Calculated properties

Crystal, Space group, Case, Functional, Remark, ⁹¹Zr anisotropic hyperfine coupling constant b (A∥ = a + 2b) [MHz]
monoclinic ZrO2, #14, "C–Mg defect pair (C_O–Mg_Zr), charge -1, spin 1/2, on the O site with 3 Zr at a mean 2.09 Å, about C1 symmetry, nucleus: Zr with 6 O at 2.05 to 2.29 Å and 1 C at 2.61 Å, 2.61 Å from the atom with the most spin", DD-PBE0 on HSE06 geometries, this charge is never the stable one; the isotropic part lacks core polarization, -9.39
ZrSiO4, #141, "Al–Al defect pair (Al_Si–Al_Si), charge -1, spin 1/2, about Cs symmetry, nucleus: Zr with 8 O at 2.08 to 2.32 Å, 2.22 Å from the atom with the most spin", PBEsol on HSE06 geometries, this charge is never the stable one; the isotropic part lacks core polarization, 0.30
α-Al2O3, #167, "Zn–Zr defect pair (Zn_Al–Zr_Al), charge -1, spin 1/2, about C1 symmetry, nucleus: Zr with 6 O at 1.96 to 2.23 Å, part of the defect and with the most spin", DD-PBE0 on HSE06 geometries, "hardly checked against measurements for such a metal; the orbital term is left out, and may be large; the isotropic part lacks core polarization", 26.8
HfZrO4, Pc, "C on O's site next to N on O's site, polar orthorhombic phase, Hf and Zr in alternate (001) planes, charge 0, spin 1/2, on the O site with 2 Hf and 2 Zr at a mean 2.19 Å and the O site with 2 Hf and 2 Zr at a mean 2.19 Å, about C1 symmetry, nucleus: Zr with 6 O at 2.01 to 2.77 Å, 1 N at 2.17 Å and 1 C at 2.20 Å, 2.2 Å from the atom with the most spin", DD-PBE0 on HSE06 geometries, the isotropic part lacks core polarization, -0.63
wurtzite AlN, #186, "Y–Zr defect pair (Y_Al–Zr_Al), charge -1, spin 1, about Cs symmetry, nucleus: Zr with 5 N at 2.10 to 2.79 Å, part of the defect and with the most spin", r2SCAN on HSE06 geometries, "hardly checked against measurements for such a metal; sensitive to the k-mesh; the orbital term is left out, and may be large; the isotropic part lacks core polarization; in a test radical the isotropic part was over 25% off the all-electron value", -6.66